With r²SCAN+D4, we obtain for Cs2Ba2AsSb [#99] (at 2 GPa) (remark: without LO-TO splitting) a highest optical phonon frequency at Γ of 136 1/cm. Calculations on YNiCu [#187] with DFT-LDA yield a cell volume per atom of 16.4 Å^3/atom. With PBEsol+SOC, we obtain for Mg3Pt6CoNi2 [#12] (remark: doubtful: it includes the strain energy of another functional's geometry) a mixing enthalpy with respect to Cmmm MgPt2Ni and Cmmm MgPt2Co of 2.206 meV/atom. With HLE17, we obtain for Tl2SCl6 [#71] a computed lowest direct bandgap of 2.494 eV. With r2SCAN meta-GGA, we obtain for Cd3Hg2Se5 [#160] a computed lowest direct bandgap of 0.189 eV. With SevenNet-l3i5 (machine-learned potential), we obtain for La4In4SeS [#12] a G_Hill of 18.17 GPa, a Young's modulus E in the Hill approximation of 48.24 GPa, a Hill-averaged Poisson ratio of 0.328, a longitudinal wave velocity of the polycrystalline aggregate of 3.338 km s⁻¹, an aggregate shear-wave velocity VS of 1.690 km s⁻¹ and a Debye temperature from elastic constants of 182.8 K. Calculations on K2HSeI [#11] with HSE06 hybrid DFT yield a computed lowest direct bandgap of 4.126 eV. With r2SCAN meta-GGA, we obtain for Pb2GaNbO6 [P4/mmm] a ΔEf of -2.09 eV/atom. Calculations on MnIr5 [#65] with MACE-MPA-0 (machine-learned potential) yield a lowest Γ-point phonon frequency excluding acoustic modes (imaginary reported as negative) of 98.30 1/cm. Calculations on In2Ag2SnSb [#99] with DFT (PBEsol) yield a cell volume per atom of 23.4 Å^3/atom. With PET-OMAD-S (machine-learned potential), we obtain for chalcopyrite MgSnAs2 [#122] a maximum zone-centre vibrational frequency of the computational cell of 280.5 1/cm. Calculations on Zn3Ag3Al2 [#189] with DFT (PBEsol) yield a lowest Γ-point phonon frequency excluding acoustic modes (imaginary reported as negative) of 16.96 1/cm.